The recoil ejection of SiBr from the surface of hydrogen-terminated silicon (111) surface (one H per topmost atom) after replacing 2.6 hydrogen atoms per square nanometer with bromine (recoil: 18.73 eV to whole SiBr, direction: outward normal, Si-Si bonds to surface: 3, depth of group's Si below highest atom: 2.25 Å, cell: 1.15 nm², temperature: 0 K, one trajectory) was studied in r2SCAN molecular dynamics, where its Δz(SiBr, t = 73.88 fs) equals 3.54 Å, its Δz(SiBr, t = 86.32 fs) equals 4.03 Å and its Δz(SiBr, t = 99.38 fs) equals 4.54 Å.